{"compound": "SrCd₂Ge₂", "space_group": "I4/mmm, #139", "method": "r²SCAN", "orbital-resolved DOS at EF for Sr 4d (eV⁻¹ per Sr atom)": 0.55, "orbital-resolved DOS at EF for Cd 4d (eV⁻¹ per Cd atom)": 0.013, "orbital-resolved DOS at EF for Ge 4s (eV⁻¹ per Ge atom)": 0.11, "orbital-resolved DOS at EF for Ge 4p (eV⁻¹ per Ge atom)": 0.39}
{"compound": "Ba₂Pd₃As₂", "space_group": "P2₁/c, #14", "method": "r²SCAN+rVV10", "orbital-resolved DOS at EF for Ba 5d (eV⁻¹ per Ba atom)": 0.11, "orbital-resolved DOS at EF for Pd 4d (eV⁻¹ per Pd atom)": 0.11, "orbital-resolved DOS at EF for As 4s (eV⁻¹ per As atom)": 0.014, "orbital-resolved DOS at EF for As 4p (eV⁻¹ per As atom)": 0.17}
{"compound": "Ag₂Au₇Zn₂", "space_group": "P1̄, #2", "method": "r²SCAN", "orbital-resolved DOS at EF for Ag 4d (eV⁻¹ per Ag atom)": 0.039, "orbital-resolved DOS at EF for Au 5d (eV⁻¹ per Au atom)": 0.071, "orbital-resolved DOS at EF for Zn 3d (eV⁻¹ per Zn atom)": 0.004}
{"compound": "Mg₁₄ZrAl", "space_group": "P6̄m2, #187", "method": "r²SCAN", "orbital-resolved DOS at EF for Zr 4d (eV⁻¹ per Zr atom)": 1.52, "orbital-resolved DOS at EF for Al 3p (eV⁻¹ per Al atom)": 0.60}
{"compound": "LiCeZrS4", "space_group": "Imma", "method": "r²SCAN", "orbital-resolved DOS at EF for Ce 5d (eV⁻¹ per Ce atom)": 0.024, "orbital-resolved DOS at EF for Ce 4f (eV⁻¹ per Ce atom)": 1.97, "orbital-resolved DOS at EF for Zr 4d (eV⁻¹ per Zr atom)": 0.12, "orbital-resolved DOS at EF for S 3p (eV⁻¹ per S atom)": 0.006}
{"compound": "VNi₇", "space_group": "Fm3̄m, #225", "method": "r²SCAN", "orbital-resolved DOS at EF for V 3d (eV⁻¹ per V atom)": 0.70, "orbital-resolved DOS at EF for Ni 3d (eV⁻¹ per Ni atom)": 0.83}
{"compound": "CaAg4Al8Si", "space_group": "P4mm", "method": "r²SCAN", "orbital-resolved DOS at EF for Ca 3d (eV⁻¹ per Ca atom)": 0.30, "orbital-resolved DOS at EF for Ag 4d (eV⁻¹ per Ag atom)": 0.038, "orbital-resolved DOS at EF for Al 3p (eV⁻¹ per Al atom)": 0.28, "orbital-resolved DOS at EF for Si 3p (eV⁻¹ per Si atom)": 0.26}
{"compound": "BaIr₂Al₅", "space_group": "Immm, #71", "method": "r²SCAN", "orbital-resolved DOS at EF for Ba 5d (eV⁻¹ per Ba atom)": 0.51, "orbital-resolved DOS at EF for Ir 5d (eV⁻¹ per Ir atom)": 0.37, "orbital-resolved DOS at EF for Al 3p (eV⁻¹ per Al atom)": 0.30}
{"compound": "ErNi₂B₂C", "space_group": "I4/mmm, #139", "method": "r²SCAN", "orbital-resolved DOS at EF for Er 5d (eV⁻¹ per Er atom)": 0.55, "orbital-resolved DOS at EF for Ni 3d (eV⁻¹ per Ni atom)": 0.82, "orbital-resolved DOS at EF for B 2p (eV⁻¹ per B atom)": 0.27, "orbital-resolved DOS at EF for C 2p (eV⁻¹ per C atom)": 0.11}
{"compound": "Sc₂ZrSi₂", "space_group": "P4/mbm, #127", "method": "r²SCAN", "orbital-resolved DOS at EF for Sc 3d (eV⁻¹ per Sc atom)": 0.66, "orbital-resolved DOS at EF for Zr 4d (eV⁻¹ per Zr atom)": 1.49, "orbital-resolved DOS at EF for Si 3p (eV⁻¹ per Si atom)": 0.22}
{"compound": "MoPd6Ag", "space_group": "P4/mmm", "method": "r²SCAN", "orbital-resolved DOS at EF for Mo 4d (eV⁻¹ per Mo atom)": 1.33, "orbital-resolved DOS at EF for Pd 4d (eV⁻¹ per Pd atom)": 0.41, "orbital-resolved DOS at EF for Ag 4d (eV⁻¹ per Ag atom)": 0.14}
{"compound": "MoSi2-type Au₂Al", "method": "r²SCAN", "orbital-resolved DOS at EF for Au 5d (eV⁻¹ per Au atom)": 0.051, "orbital-resolved DOS at EF for Al 3p (eV⁻¹ per Al atom)": 0.23}
{"compound": "Ni₃Ir", "space_group": "Pm3̄m, #221", "method": "r²SCAN", "orbital-resolved DOS at EF for Ni 3d (eV⁻¹ per Ni atom)": 1.28, "orbital-resolved DOS at EF for Ir 5d (eV⁻¹ per Ir atom)": 1.25}
{"compound": "Ca₃LaRh₈", "space_group": "R3m, #160", "method": "r²SCAN", "orbital-resolved DOS at EF for Ca 3d (eV⁻¹ per Ca atom)": 0.12, "orbital-resolved DOS at EF for La 5d (eV⁻¹ per La atom)": 0.20, "orbital-resolved DOS at EF for La 4f (eV⁻¹ per La atom)": 0.044, "orbital-resolved DOS at EF for Rh 4d (eV⁻¹ per Rh atom)": 1.21}
{"compound": "Ba₃Cu₂Ga₉", "space_group": "Immm, #71", "method": "r²SCAN", "orbital-resolved DOS at EF for Ba 5d (eV⁻¹ per Ba atom)": 0.43, "orbital-resolved DOS at EF for Cu 3d (eV⁻¹ per Cu atom)": 0.10, "orbital-resolved DOS at EF for Ga 4s (eV⁻¹ per Ga atom)": 0.059, "orbital-resolved DOS at EF for Ga 4p (eV⁻¹ per Ga atom)": 0.27}
{"compound": "MnRuIr₄", "space_group": "Pmmm, #47", "method": "r²SCAN", "orbital-resolved DOS at EF for Mn 3d (eV⁻¹ per Mn atom)": 0.49, "orbital-resolved DOS at EF for Ru 4d (eV⁻¹ per Ru atom)": 0.89, "orbital-resolved DOS at EF for Ir 5d (eV⁻¹ per Ir atom)": 0.90}
{"compound": "Sr₃Au₂Ga₃", "space_group": "Cmcm, #63", "method": "r²SCAN", "orbital-resolved DOS at EF for Sr 4d (eV⁻¹ per Sr atom)": 0.55, "orbital-resolved DOS at EF for Au 5d (eV⁻¹ per Au atom)": 0.11, "orbital-resolved DOS at EF for Ga 4s (eV⁻¹ per Ga atom)": 0.029, "orbital-resolved DOS at EF for Ga 4p (eV⁻¹ per Ga atom)": 1.13}
{"compound": "MnRh3", "space_group": "Pmmn", "method": "r²SCAN", "orbital-resolved DOS at EF for Mn 3d (eV⁻¹ per Mn atom)": 0.62, "orbital-resolved DOS at EF for Rh 4d (eV⁻¹ per Rh atom)": 1.36}
{"compound": "Ca₂AgZn₄Si₃", "space_group": "P4̄m2, #115", "method": "r²SCAN", "orbital-resolved DOS at EF for Ca 3d (eV⁻¹ per Ca atom)": 0.25, "orbital-resolved DOS at EF for Ag 4d (eV⁻¹ per Ag atom)": 0.045, "orbital-resolved DOS at EF for Zn 3d (eV⁻¹ per Zn atom)": 0.011, "orbital-resolved DOS at EF for Si 3p (eV⁻¹ per Si atom)": 0.30}
{"compound": "Ba₃Zn₄", "space_group": "Cmcm, #63", "method": "r²SCAN", "orbital-resolved DOS at EF for Ba 5d (eV⁻¹ per Ba atom)": 1.02, "orbital-resolved DOS at EF for Zn 3d (eV⁻¹ per Zn atom)": 0.006}
{"compound": "ordered Zr₂Sn₀.₅Si₀.₅C", "space_group": "P6̄m2, #187", "method": "r²SCAN", "orbital-resolved DOS at EF for Zr 4d (eV⁻¹ per Zr atom)": 0.46, "orbital-resolved DOS at EF for Sn 5s (eV⁻¹ per Sn atom)": 0.009, "orbital-resolved DOS at EF for Sn 5p (eV⁻¹ per Sn atom)": 0.12, "orbital-resolved DOS at EF for Si 3p (eV⁻¹ per Si atom)": 0.29, "orbital-resolved DOS at EF for C 2p (eV⁻¹ per C atom)": 0.042}
{"compound": "MgAg₄Ga₂", "space_group": "I4/mmm, #139", "method": "r²SCAN", "orbital-resolved DOS at EF for Ag 4d (eV⁻¹ per Ag atom)": 0.037, "orbital-resolved DOS at EF for Ga 4s (eV⁻¹ per Ga atom)": 0.079, "orbital-resolved DOS at EF for Ga 4p (eV⁻¹ per Ga atom)": 0.26}
{"compound": "Ni₂RhIr₂", "space_group": "C2/m, #12", "method": "r²SCAN", "orbital-resolved DOS at EF for Ni 3d (eV⁻¹ per Ni atom)": 1.19, "orbital-resolved DOS at EF for Rh 4d (eV⁻¹ per Rh atom)": 0.98, "orbital-resolved DOS at EF for Ir 5d (eV⁻¹ per Ir atom)": 0.88}
{"compound": "Sr₃Ag₂In₉", "space_group": "Immm, #71", "method": "r²SCAN", "orbital-resolved DOS at EF for Sr 4d (eV⁻¹ per Sr atom)": 0.26, "orbital-resolved DOS at EF for Ag 4d (eV⁻¹ per Ag atom)": 0.036, "orbital-resolved DOS at EF for In 5s (eV⁻¹ per In atom)": 0.048, "orbital-resolved DOS at EF for In 5p (eV⁻¹ per In atom)": 0.20}